At the optB86b-vdW level, a 3-layer stack of α-In2Se3-type Ga2Se3 (fourfold side down) in AbBcA BaAcB AbBcA stacking (site order: bottom to top, uppercase = anion) (remark: not checked against measurements) shows an in-plane lattice parameter a constrained to the monolayer value of 3.800 Å.
At the rev-vdW-DF2 level, a 4-layer stack of GaSe in AbbA CaaC BccB CbbC stacking (sites lettered from the bottom, anions in capitals) (remark: not checked against measurements) shows an in-plane lattice parameter a constrained to the monolayer value of 3.783 Å, an electrostatic potential jump from the vacuum below to the vacuum above of 48.1 mV and a vertical electric polarisation P_2D (upwards taken as positive) of 0.426 pC/m.
According to r²SCAN+rVV10, a parallel bilayer of H-WTe2 on ZrS2 sliding from AbC AbA to AbC BcB stacking (stacking notation starts at the bottom, capitals mark anions, common in-plane lattice imposed on the layers) (remark: not checked against measurements) has an in-plane lattice constant of 3.604 Å, an isotropic in-plane strain imposed on the ZrS2 layer of -1.99 % and a biaxial strain of the H-WTe2 layer of 1.78 %.
According to LDA, a bilayer of MoSiGeN4 (N-Si-N-Mo-N-Ge-N from the bottom) sliding from AbBcBbA BaAcAaB to AbBcBbA CbBaBbC stacking (site order: bottom to top, uppercase = anion) (remark: not checked against measurements) has an in-plane lattice parameter a constrained to the monolayer value of 2.927 Å, a change in the electrostatic potential jump, upper minus lower vacuum of 111.8 mV, a 2D switchable OOP polarization (half the absolute change in dipole moment per area) of 0.495 pC/m, a sliding barrier (out of AbBcBbA BaAcAaB stacking) of 44.04 meV per unit cell, a sliding barrier per area (out of AbBcBbA BaAcAaB stacking) of 5.934 meV/Å² and a sliding barrier (out of AbBcBbA CbBaBbC stacking) of 0.32 meV per unit cell.
According to optB86b-vdW, In2S3 bilayer (α-In2Se3 type) with the upper layer fourfold side up on the lower layer fourfold side down, sliding from AbBcA BaCcB to AbBcA CbAaC (out-of-plane pressure of 4 GPa, stacking labeled bottom to top, anions in uppercase) (remark: not checked against measurements; a layer's own planes slip at some shifts, so it may keep its form only by symmetry) has an in-plane lattice parameter a constrained to the monolayer value of 3.882 Å, a change in the electrostatic potential jump, upper minus lower vacuum of -50.0 mV and a 2D switchable OOP polarization (half the absolute change in dipole moment per area) of 0.221 pC/m.
At the PBEsol level, a CuInP2S6-type monolayer of AgLaP2Se6 (relaxed from a polar start, dipole pointing down) (remark: not checked against measurements) shows an in-plane lattice constant of 6.615 Å, a height difference h between the uppermost and lowermost atomic planes of 3.48 Å, a vertical electric polarisation P_2D (upwards taken as positive) of -2.11 pC/m and an electrostatic potential step ΔV (upper minus lower vacuum) of -0.239 V.
At the optB86b-vdW level, a 6-layer stack of BN in Ab Bc Ca Bc Ca Bc stacking (site order: bottom to top, uppercase = anion) (remark: not checked against measurements) shows an in-plane lattice parameter a constrained to the monolayer value of 2.510 Å, an electrostatic potential jump from the vacuum below to the vacuum above of 145.7 mV and a vertical electric polarisation P_2D (upwards taken as positive) of 1.29 pC/m.
According to optB86b-vdW, a bilayer of SnSSe (S-Sn-Se from the bottom) on SnSSe (Se-Sn-S from the bottom) sliding from AcB CaB to AcB AbC stacking (site order: bottom to top, uppercase = anion) (remark: not checked against measurements) has an in-plane lattice parameter a constrained to the monolayer value of 3.751 Å, a change in the electrostatic potential jump, upper minus lower vacuum of 69.3 mV, a 2D switchable OOP polarization (half the absolute change in dipole moment per area) of 0.307 pC/m, a 2D elastic tensor component C11 of one layer of 67.7 N/m and a 2D elastic tensor component C12 of one layer of 16.4 N/m.
According to LDA, a bilayer of α-In2Se3-type Ga2Te3 (fourfold side down) on α-In2Se3-type Ga2Te3 (fourfold side up) sliding from AcBbA BaAcB to AcBbA CbBaC stacking (sites lettered from the bottom, anions in capitals) (remark: not checked against measurements; a layer's own planes slip at some shifts, so it may keep its form only by symmetry) has an in-plane lattice parameter a constrained to the monolayer value of 4.038 Å.
At the PBEsol level, an α-In2Se3-type monolayer of In2SSe2 (S-In-Se-In-Se from the bottom) (relaxed from a polar start, fourfold metal below and sixfold above) (remark: not checked against measurements; another form is lower than the polar one) shows an in-plane lattice constant of 3.963 Å, a height difference h between the uppermost and lowermost atomic planes of 6.64 Å, a middle-anion height above the mean metal plane of 0.419 Å, a vertical electric polarisation P_2D (upwards taken as positive) of -9.77 pC/m and an electrostatic potential step ΔV (upper minus lower vacuum) of -1.103 V.
At the rev-vdW-DF2 level, a bilayer of α-In2Se3-type Al2Te3 (fourfold side up) on α-In2Se3-type Al2Te3 (fourfold side down) sliding from AbBcA BcAaB to AbBcA CaBbC stacking (site order: bottom to top, uppercase = anion) (remark: not checked against measurements) shows an in-plane lattice parameter a constrained to the monolayer value of 4.094 Å.
At the r²SCAN+rVV10 level, a bilayer of GaSe-type GaInS2 (S-Ga-In-S from the bottom) on ZrS2 sliding from AbC AccA to AbC BaaB stacking (stacking notation starts at the bottom, capitals mark anions, common in-plane lattice imposed on the layers) (remark: not checked against measurements) shows an in-plane lattice constant of 3.693 Å, an isotropic in-plane strain imposed on the ZrS2 layer of 0.45 %, a biaxial strain of the GaSe-type GaInS2 (S-Ga-In-S from the bottom) layer of -0.44 %, a magnitude of the electrostatic potential step across a lone GaSe-type GaInS2 layer on this lattice of 0.424 V, a change in the electrostatic potential jump, upper minus lower vacuum of -33.5 mV and a 2D switchable OOP polarization (half the absolute change in dipole moment per area) of 0.148 pC/m.
At the r²SCAN+rVV10 level, 6L WSe2 with layer sequence AbA–BcB–AbA–CaC–AbA–BcB (bottom to top) (site order: bottom to top, uppercase = anion) shows an in-plane lattice parameter a constrained to the monolayer value of 3.303 Å, an electrostatic potential jump from the vacuum below to the vacuum above of -47.4 mV and a vertical electric polarisation P_2D (upwards taken as positive) of -0.420 pC/m.
According to r²SCAN+rVV10, a bilayer of GaSe-type GaInS2 (S-In-Ga-S from the bottom) on GaSe-type GaInS2 (S-Ga-In-S from the bottom) sliding from AbbA BaaB to AbbA CbbC stacking (sites lettered from the bottom, anions in capitals) (remark: not checked against measurements) has an in-plane lattice parameter a constrained to the monolayer value of 3.709 Å, a magnitude of the electrostatic potential step across a lone GaSe-type GaInS2 layer on this lattice of 0.405 V, an interlayer binding energy (in AbbA BaaB stacking) of 15.33 meV/Å², a per-cell sliding energy barrier out of AbbA BaaB stacking of 16.79 meV per unit cell, a sliding barrier per area (out of AbbA BaaB stacking) of 1.409 meV/Å² and an interlayer sliding barrier from the AbbA CbbC stacking of 11.01 meV per unit cell.
According to optB86b-vdW, 6L MoS2 with AbA-BcB-CaC-AbA-BcB-AbA stacking (site order: bottom to top, uppercase = anion) (remark: not checked against measurements) has an in-plane lattice parameter a constrained to the monolayer value of 3.161 Å, an electrostatic potential jump from the vacuum below to the vacuum above of -178.3 mV and a vertical electric polarisation P_2D (upwards taken as positive) of -1.579 pC/m.
At the LDA level, an antiparallel bilayer of CdI2-type ZnBr2 on GaSe sliding from AbbA BaC to AbbA CbA stacking (stacking notation starts at the bottom, capitals mark anions, common in-plane lattice imposed on the layers) (remark: not checked against measurements) shows an in-plane lattice constant of 3.686 Å, a change in the electrostatic potential jump, upper minus lower vacuum of 23.7 mV, a 2D switchable OOP polarization (half the absolute change in dipole moment per area) of 0.105 pC/m, an Eb for sliding from AbbA BaC stacking of 11.81 meV per unit cell, a sliding barrier per area (out of AbbA BaC stacking) of 1.003 meV/Å² and a sliding energy barrier out of the AbbA CbA stacking of 11.70 meV per unit cell.
At the optB86b-vdW level, a bilayer of GaSe-type GaInS2 (S-Ga-In-S from the bottom) on PtSe2 sliding from AbC AccA to AbC BaaB stacking (sites lettered from the bottom, anions in capitals, strained to a common lattice) (remark: not checked against measurements) shows an in-plane lattice constant of 3.717 Å, a change in the electrostatic potential jump, upper minus lower vacuum of -94.9 mV and a 2D switchable OOP polarization (half the absolute change in dipole moment per area) of 0.420 pC/m.
According to r²SCAN+rVV10, 6L WS2 with layer sequence AbA–BcB–AbA–CaC–AbA–BcB (bottom to top) (site order: bottom to top, uppercase = anion) has an in-plane lattice parameter a constrained to the monolayer value of 3.173 Å, an electrostatic potential jump from the vacuum below to the vacuum above of -52.4 mV and a vertical electric polarisation P_2D (upwards taken as positive) of -0.464 pC/m.
According to rev-vdW-DF2, a bilayer of GaSe-type In2SeTe (Se-In-In-Te from the bottom) sliding from AbbA BccB to AbbA CaaC stacking (site order: bottom to top, uppercase = anion) (remark: not checked against measurements) has an in-plane lattice parameter a constrained to the monolayer value of 4.183 Å, a change in the electrostatic potential jump, upper minus lower vacuum of 34.6 mV and a 2D switchable OOP polarization (half the absolute change in dipole moment per area) of 0.153 pC/m.
At the LDA level, a ZrSSe (S-Zr-Se from the bottom) on PtSe2 bilayer sliding from AbC AbC to AbC BcA stacking (stacking notation starts at the bottom, capitals mark anions, common in-plane lattice imposed on the layers) (remark: not checked against measurements) shows an in-plane lattice constant of 3.668 Å, a change in the electrostatic potential jump, upper minus lower vacuum of -168.4 mV, a 2D switchable OOP polarization (half the absolute change in dipole moment per area) of 0.745 pC/m, an interlayer slip barrier from AbC AbC stacking of 41.48 meV per unit cell, an area-normalized sliding barrier from AbC AbC stacking of 3.560 meV/Å^2 and a barrier to interlayer sliding from the AbC BcA stacking order of 5.62 meV per unit cell.
According to optB86b-vdW, a bilayer of H-MoSeTe (Se-Mo-Te from the bottom) on H-MoSeTe (Te-Mo-Se from the bottom) sliding from AbA BcB to AbA CaC stacking (site order: bottom to top, uppercase = anion) (remark: not checked against measurements) has an in-plane lattice parameter a constrained to the monolayer value of 3.405 Å, a change in the electrostatic potential jump, upper minus lower vacuum of 145.0 mV, a 2D switchable OOP polarization (half the absolute change in dipole moment per area) of 0.642 pC/m, a 2D elastic tensor component C11 of one layer of 102.0 N/m and a 2D elastic tensor component C12 of one layer of 21.4 N/m.
At the r²SCAN+rVV10 level, an antiparallel bilayer of GaSe-type AlTe sliding from AbbA BaaB to AbbA CbbC stacking (site order: bottom to top, uppercase = anion) shows an in-plane lattice parameter a constrained to the monolayer value of 4.077 Å.
At the rev-vdW-DF2 level, a PtSSe (S-Pt-Se from the bottom) on ZrS2 bilayer sliding from AbC AbC to AbC BcA stacking (stacking notation starts at the bottom, capitals mark anions, common in-plane lattice imposed on the layers) (remark: not checked against measurements) shows an in-plane lattice constant of 3.643 Å, a change in the electrostatic potential jump, upper minus lower vacuum of 106.6 mV and a 2D switchable OOP polarization (half the absolute change in dipole moment per area) of 0.472 pC/m.
According to rev-vdW-DF2, a bilayer of GaSe-type GaInSe2 (Se-In-Ga-Se from the bottom) on GaSe-type GaInSe2 (Se-Ga-In-Se from the bottom) sliding from AbbA BccB to AbbA CaaC stacking (site order: bottom to top, uppercase = anion) (remark: not checked against measurements) has an in-plane lattice parameter a constrained to the monolayer value of 3.904 Å, a change in the electrostatic potential jump, upper minus lower vacuum of 25.4 mV, a 2D switchable OOP polarization (half the absolute change in dipole moment per area) of 0.112 pC/m, a 2D elastic tensor component C11 of one layer of 59.8 N/m and a 2D elastic tensor component C12 of one layer of 14.9 N/m.